First-principles data

## wurtzite ZnO in P63mc, Mg on Zn's site next to S on O's site
PBE0 results
transition level above valence band (+2/0): 0.43 eV

## orthorhombic diruthenium trisilicide, (100)-oriented surface, Si termination above Si and Ru, from the bulk band edges
HSE results
electron affinity: 4.11 eV